Calculated properties

## Hf2ZrCrN4 (Pmmm)
r²SCAN+rVV10 results
magnetic moment per atom: 0.36 μB/atom

## IrNi5 (No. 12)
MS-PBEl results
magnetic moment per atom: 0.72 μB/atom

## V2SSe3 (Pmm2)
r²SCAN+D3(BJ) results
magnetic moment per atom: 0.33 μB/atom

## CdLa2MnO6 (No. 148), keeping the MgLa2MnO6 lattice
GGA-PBEsol results
magnetic moment per atom: 0.30 μB/atom

## Ti3Pd2PtIn3 (No. 189), +3.6% strain applied along the [0001] axis
LDA results
magnetic moment per atom: 0.00 μB/atom

## UCoSb2 (No. 129)
GGA-PBEsol results
remark: not the ground state
magnetic moment per atom: 0.52 μB/atom

## SrCuTiH6 (No. 216)
AM05 results
magnetic moment per atom: 0.12 μB/atom

## Nb3Co8Pt (No. 156), pressure: 3 GPa
r²SCAN results
magnetic moment per atom: 1.10 μB/atom

## FeCl2F6 (No. 148), keeping the OsCl2F6 lattice
LDA results
magnetic moment per atom: 0.22 μB/atom

## MnTiCl6 (No. 148), shear strain of +3.38% between the [11-20] and [0001] directions
DD-RSH-CAM results
magnetic moment per atom: 0.62 μB/atom

## BaCeMn2O6 (No. 123)
LDA+U+SOC results
magnetic moment per atom: 0.69 μB/atom

## CoNiCuAl (No. 99), keeping the RuNiCuAl lattice
rev-vdW-DF2 results
magnetic moment per atom: 0.46 μB/atom

## VFe3 (No. 139)
r²SCAN+rVV10 results
remark: doubtful
magnetic moment per atom: 1.47 μB/atom

## ErSnO (P4/nmm)
GGA-PBEsol results
magnetic moment per atom: 0.92 μB/atom

## YLuTi2O6 (No. 164), keeping the YLuAl2O6 lattice
GGA-PBEsol results
magnetic moment per atom: 0.04 μB/atom

## Co5Ge3 (No. 65), (010) plane strained biaxially by -1.2%
r²SCAN results
magnetic moment per atom: 0.20 μB/atom

## Cr2Fe5Pd3 (No. 10)
r²SCAN results
remark: doubtful
magnetic moment per atom: 0.85 μB/atom

## Ti2CoCu (No. 123), keeping the Ti2CoAu lattice
optB88-vdW results
magnetic moment per atom: 0.27 μB/atom

## FeV2TeSe5 (No. 8)
LDA results
magnetic moment per atom: 0.21 μB/atom

## CsRbNiF5 (No. 44)
HSE results
magnetic moment per atom: 0.12 μB/atom

## Fe3PtNi12 (No. 123)
optB88-vdW results
magnetic moment per atom: 0.99 μB/atom

## Fe2MnNi5 (No. 47)
r²SCAN results
magnetic moment per atom: 1.64 μB/atom

## Co3Zn (Imm2)
GGA-PBEsol results
magnetic moment per atom: 1.05 μB/atom

## CsRb3Gd4S8 (No. 166), keeping the CsRb3Gd4Se8 lattice
GGA-PBEsol results
magnetic moment per atom: 1.75 μB/atom

## HfVSn2S8 (No. 156)
mBEEF results
magnetic moment per atom: 0.08 μB/atom

## NbFeNi (Pma2)
GGA-PBEsol results
magnetic moment per atom: 0.26 μB/atom

## manganese aluminium boride MAB phase
HSE results
remark: doubtful: the run may have ended in a false, metastable or unconverged electronic or spin state
magnetic moment per atom: 0.20 μB/atom

## CrPd3 (No. 139), (001) plane strained biaxially by -1.6%
GGA-PBEsol results
magnetic moment per atom: 0.64 μB/atom

## Co2Pt2PdNi (No. 99), (001) plane strained biaxially by -1.5%
mBEEF results
magnetic moment per atom: 0.99 μB/atom

## B20 CrGe (P213)
v2-sregTM results
magnetic moment per atom: 0.54 μB/atom

## Ta4OsFe3 (No. 123)
HSE results
magnetic moment per atom: 0.61 μB/atom

## CrRh4 (No. 87), (001) plane strained biaxially by -1%
MS-B86bl results
magnetic moment per atom: 0.37 μB/atom